First-principles data

alpha-GaN, Ca–H complex (Ca(Ga)–H(i)), net spin 1 μB at charge +1 and 0 μB at charge 0 / HISS / mass-weighted atomic displacement between the relaxed +1 and 0 charge states 2.02 amu^½ Å / maximum atomic displacement between charge states +1 and 0 0.14 Å
interstitial H in amorphous In-Ga-Zn oxide (In:Ga:Zn = 3:2:1), Fermi level at the conduction band minimum, against ½H2 / DD-PBE0 (remark: a learned potential made the glass; not checked against measurements) / σ of the defect formation energy E^f over all sampled sites for q = +1 0.24 eV / standard deviation of E_form across sites for q = -1 (only the hydride included at q = -1) 0.30 eV
gaseous Ti(NMe2)4(NH3) / PBE0-D3(BJ) / molecular dipole moment 0.87 D / energy of the highest-lying occupied molecular orbital -5.74 eV / theoretical frontier orbital energy gap 5.34 eV / E_ZPE 952.1 kJ/mol / S° at T = 298 K 683 J/(mol K) / harmonic wavenumber of the most intense infrared absorption 2963 cm^-1
a-In–Ga–Zn–O with cation ratio In:Ga:Zn = 1:3:6, Zn atom (bonded to 4 O; 3.30 Å from the defect) at an O vacancy (charge 0; the missing O was bonded to 1 Ga and 3 Zn; nearest metals Zn at 1.4 Å, Zn at 1.6 Å, Zn at 2.0 Å, Ga at 2.5 Å and Zn at 2.9 Å) / HSE06 on r2SCAN geometries (remark: such values missed their lab check; a learned potential made the glass) / ⁶⁷Zn quadrupolar coupling constant C_Q 18.4 MHz